Calculated properties

Task: estimate the DFT (r2SCAN) result for a neutral gallium monovacancy (site 5 of 6) in ordered In0.125Ga0.75Al0.125Sb (P1, triclinic) (32-site supercell).
Answer: average outward breathing displacement of the defect's nearest neighbours -0.269 angstrom and maximum displacement of a host atom from its unrelaxed position 0.332 angstrom

Task: estimate the DFT (r2SCAN) result for neutral antisite scandium on the zirconium sublattice in Sc3ZrSn2 (P-4m2, tetragonal) (24-site supercell).
Answer: average outward breathing displacement of the defect's nearest neighbours 0.003 angstrom and maximum displacement of a host atom from its unrelaxed position 0.023 angstrom

Q: What does DFT (r2SCAN) give for a neutral oxygen monovacancy (next to 2 Ti and 1 V) in Ti2VO5 (C2/c, monoclinic) (32-site supercell)?
A: The average outward breathing displacement of the defect's nearest neighbours is -0.076 angstrom and the maximum displacement of a host atom from its unrelaxed position is 0.160 angstrom.

Q: What does DFT (r2SCAN) give for a neutral tin monovacancy (site 3 of 3) in ordered Sn0.1875Ge0.4375Si0.375 (Cm, monoclinic) (32-site supercell)?
A: The average outward breathing displacement of the defect's nearest neighbours is -0.754 angstrom and the maximum displacement of a host atom from its unrelaxed position is 2.653 angstrom.

Q: What does DFT (r2SCAN) give for a neutral Pd vacancy (4-fold site) in La2Pd3AgGe4 (P-4m2) (30-atom cell)?
A: The average outward breathing displacement of the defect's nearest neighbours is 0.117 angstrom and the maximum displacement of a host atom from its unrelaxed position is 0.130 angstrom.

Q: What does DFT (r2SCAN) give for a neutral indium monovacancy in Ca5In2 (C2/c, monoclinic) (28-site supercell)?
A: The average outward breathing displacement of the defect's nearest neighbours is 0.079 angstrom and the maximum displacement of a host atom from its unrelaxed position is 0.352 angstrom.

Q: What does DFT (r2SCAN) give for a neutral magnesium monovacancy in K2MgSnTe4 (I-42m, tetragonal) (32-site supercell)?
A: The average outward breathing displacement of the defect's nearest neighbours is 0.040 angstrom and the maximum displacement of a host atom from its unrelaxed position is 0.128 angstrom.

Q: What does DFT (r2SCAN) give for a neutral phosphorus monovacancy in KNa2Au3P2 (R-3m, rhombohedral) (32-site supercell)?
A: The average outward breathing displacement of the defect's nearest neighbours is 0.141 angstrom and the maximum displacement of a host atom from its unrelaxed position is 0.351 angstrom.

Task: estimate the DFT (r2SCAN) result for a neutral tantalum monovacancy (site 1 of 5) in Ta5VC3 (P3m1, trigonal) (36-site supercell).
Answer: average outward breathing displacement of the defect's nearest neighbours 0.055 angstrom and maximum displacement of a host atom from its unrelaxed position 0.082 angstrom

Q: What does DFT (r2SCAN) give for a neutral Br vacancy (5-fold site) in Rb2ZrBr6 (I4/m) (36-atom cell)?
A: The average outward breathing displacement of the defect's nearest neighbours is 0.269 angstrom and the maximum displacement of a host atom from its unrelaxed position is 0.344 angstrom.

Task: estimate the DFT (r2SCAN) result for a neutral Nb-on-Zr antisite (site 1 of 2) in HfZr2NbN4 (I-4m2) (32-atom cell).
Answer: average outward breathing displacement of the defect's nearest neighbours -0.001 angstrom and maximum displacement of a host atom from its unrelaxed position 0.036 angstrom

Q: What does hybrid DFT (HSE06) give for a neutral oxygen monovacancy (site 12 of 12) in CdGa5Al5O16 (Cm, monoclinic) (27-site supercell)?
A: The average outward breathing displacement of the defect's nearest neighbours is 0.024 angstrom and the maximum displacement of a host atom from its unrelaxed position is 0.252 angstrom.

Task: estimate the DFT (r2SCAN) result for a neutral aluminum monovacancy (next to 8 Al, 2 Mo and 2 Ta) in TaMoCuAl8 (Cm, monoclinic) (33-site supercell).
Answer: average outward breathing displacement of the defect's nearest neighbours -0.029 angstrom and maximum displacement of a host atom from its unrelaxed position 0.146 angstrom

Task: estimate the DFT (r2SCAN) result for a neutral osmium monovacancy in C15 ThOs2 (24-site supercell).
Answer: average outward breathing displacement of the defect's nearest neighbours 0.002 angstrom and maximum displacement of a host atom from its unrelaxed position 0.063 angstrom

Task: estimate the DFT-PBEsol result for a neutral tin monovacancy in Ti5Ga2Sn (Fmmm, orthorhombic) (32-site supercell).
Answer: average outward breathing displacement of the defect's nearest neighbours -0.258 angstrom and maximum displacement of a host atom from its unrelaxed position 1.196 angstrom

Q: What does DFT (r2SCAN) give for neutral antisite ruthenium on the barium sublattice (9-fold site) in 6H-perovskite Ba3LaRu2O9 (30-site supercell)?
A: The average outward breathing displacement of the defect's nearest neighbours is -0.075 angstrom and the maximum displacement of a host atom from its unrelaxed position is 0.898 angstrom.

Task: estimate the DFT (r2SCAN) result for a neutral P vacancy (site 2 of 3) in In5AlP3Sb3 (Cm) (36-atom cell).
Answer: average outward breathing displacement of the defect's nearest neighbours -0.139 angstrom and maximum displacement of a host atom from its unrelaxed position 0.782 angstrom

Q: What does DFT (r2SCAN) give for neutral antisite gallium on the aluminum sublattice (site 2 of 3) in ordered Ga0.5Al0.5N (Cm, monoclinic) (36-site supercell)?
A: The average outward breathing displacement of the defect's nearest neighbours is 0.052 angstrom and the maximum displacement of a host atom from its unrelaxed position is 0.059 angstrom.

Task: estimate the r2SCAN+rVV10 result for a neutral oxygen monovacancy (next to 2 Sn and 2 Zn) in Sn2ZnO3 (Pmmn, orthorhombic) (24-site supercell).
Answer: average outward breathing displacement of the defect's nearest neighbours -0.220 angstrom and maximum displacement of a host atom from its unrelaxed position 0.966 angstrom

Task: estimate the DFT (r2SCAN) result for neutral antisite carbon on the nitrogen sublattice (site 2 of 4) in Hf3Zr2CN4 (R3m, rhombohedral) (30-site supercell).
Answer: average outward breathing displacement of the defect's nearest neighbours -0.016 angstrom and maximum displacement of a host atom from its unrelaxed position 0.024 angstrom

Q: What does DFT (r2SCAN) give for a neutral nitrogen monovacancy (next to 4 B) in AlBN2 (P-4m2, tetragonal) (32-site supercell)?
A: The average outward breathing displacement of the defect's nearest neighbours is 0.214 angstrom and the maximum displacement of a host atom from its unrelaxed position is 0.215 angstrom.

Task: estimate the DFT (r2SCAN) result for a neutral vanadium monovacancy (site 1 of 2) in TaNb3V2C3 (P3m1, trigonal) (36-site supercell).
Answer: average outward breathing displacement of the defect's nearest neighbours 0.072 angstrom and maximum displacement of a host atom from its unrelaxed position 0.119 angstrom

Task: estimate the r2SCAN+rVV10 result for a neutral platinum monovacancy in TiPtS2Se2 (Pm, monoclinic) (24-site supercell).
Answer: average outward breathing displacement of the defect's nearest neighbours -0.236 angstrom and maximum displacement of a host atom from its unrelaxed position 1.663 angstrom

Task: estimate the DFT (r2SCAN) result for a neutral phosphorus monovacancy in LaIrSiP (P4/nmm, tetragonal) (32-site supercell).
Answer: average outward breathing displacement of the defect's nearest neighbours -0.104 angstrom and maximum displacement of a host atom from its unrelaxed position 0.143 angstrom